DFT results

AuKBr₄ [P2₁/c]
functional: r2SCAN+rVV10
mean Bader charge (K): 0.86 e
mean Bader charge (Au): 0.53 e
mean Bader charge (Br): -0.35 e

AlIn₂Sc₉ [P4/mmm]
functional: r²SCAN
energy of formation: -0.33 eV/atom

CsHg4I [F-43m]
functional: r2SCAN + SOC
valence spin splitting: 260 meV
conduction spin splitting: 0.00 meV

MnGeON [P4/nmm]
functional: r2SCAN+rVV10
quadrupole coupling size (Ge): 48.1 MHz
highest NQR line (Ge): 8.02 MHz
field gradient Vzz (O): -1.60 ×10²¹ V/m²
field gradient's asymmetry (O): 0.00
quadrupole coupling size (O): 0.993 MHz
highest NQR line (O): 0.298 MHz

HfSrN₂ [P4/nmm]
functional: r²SCAN
quadrupole coupling size (Hf): 294 MHz
highest NQR line (Hf): 63.0 MHz

Cu₅Pd₄Nb [P-1]
functional: r²SCAN
mean Bader basin volume (Nb): 12.8 Å³
mean Bader basin volume (Pd): 16.0 Å³
mean Bader basin volume (Cu): 11.7 Å³

Ag₃BaSi [P4/nmm]
functional: r²SCAN
resistivity times mean free path along worst axis: 29.0 ×10⁻¹⁶ Ω m²

Cu6GaO8 [Fm-3m]
functional: r²SCAN
mean spins with what they induce (Cu): 0.70 μB